DFT results

monoclinic HgIn₂Se₄ (P2₁/m, monoclinic) / a calculation of effective masses (r2SCAN on HSE06+D3's structure, without spin-orbit coupling) / avg. m_h*: 0.49 m0 / electron DOS mass: 0.10 m0 / smallest principal value of the conduction-band effective mass tensor: 0.10 m0 / electron effective mass in the heaviest direction: 0.13 m0 / energy separation to the next conduction band at the CBM: 0.85 eV / hole density-of-states effective mass: 1.15 m0
monoclinic CaGa₂Ge₂O₈ (P2₁/c, monoclinic) / r2SCAN, averaged at 300 K / avg. m_h*: 7.16 m0
Ca2SbI (I41/amd) / r2SCAN, averaged at 300 K / avg. m_h*: 0.98 m0
hexagonal CsBaSb (P6₃/mmc, hexagonal) / r2SCAN, without spin-orbit coupling, averaged at 300 K / avg. m_h*: 0.22 m0
TaSeS3 (P-1) / r2SCAN+rVV10, averaged at 300 K / avg. m_h*: 0.86 m0
rhombohedral ScI₃ (R3̄, rhombohedral) / a calculation of effective masses (r2SCAN on HSE06+D3's structure, without spin-orbit coupling) / avg. m_h*: 0.90 m0 / electron DOS mass: 6.33 m0 / smallest principal value of the conduction-band effective mass tensor: 1.63 m0 / electron effective mass in the heaviest direction: 6.36 m0 / energy separation to the next conduction band at the CBM: 0.14 eV / hole density-of-states effective mass: 1.55 m0
rhombohedral SrPb₃GeSe₅ (R3m, rhombohedral) / r2SCAN+rVV10, averaged at 300 K / avg. m_h*: 0.32 m0
orthorhombic CoSBr (Pmmn, orthorhombic) / r2SCAN+rVV10, averaged at 300 K / avg. m_h*: 0.29 m0
rhombohedral Ac₃InO₆ (R3̄, rhombohedral) / r2SCAN, averaged at 300 K / avg. m_h*: 4.04 m0
BaMnAsF (P4/nmm) / r2SCAN+rVV10, averaged at 300 K / avg. m_h*: 0.72 m0
orthorhombic Sr₂CdAs₂ (Cmc2₁, orthorhombic) / r2SCAN, averaged at 300 K / avg. m_h*: 0.47 m0
SrCrTe2 (Cmcm) / r2SCAN+rVV10, averaged at 300 K / avg. m_h*: 0.45 m0
tetragonal CsCrH₃ (I4/mcm, tetragonal) / r2SCAN+rVV10, averaged at 300 K / avg. m_h*: 1.58 m0
rhombohedral CsYTe₂ (R3̄m, rhombohedral) / r2SCAN+rVV10, averaged at 300 K / avg. m_h*: 0.55 m0
monoclinic SnS₂ (Pc, monoclinic) / a calculation of effective masses (r2SCAN on HSE06+D3's structure, without spin-orbit coupling) / avg. m_h*: 1.50 m0 / electron DOS mass: 0.81 m0 / smallest principal value of the conduction-band effective mass tensor: 0.41 m0 / electron effective mass in the heaviest direction: 0.85 m0 / energy separation to the next conduction band at the CBM: 0.31 eV / hole density-of-states effective mass: 2.90 m0
tetragonal Li₂SrV₂O₇ (I4/mmm, tetragonal) / r2SCAN, averaged at 300 K / avg. m_h*: 2.06 m0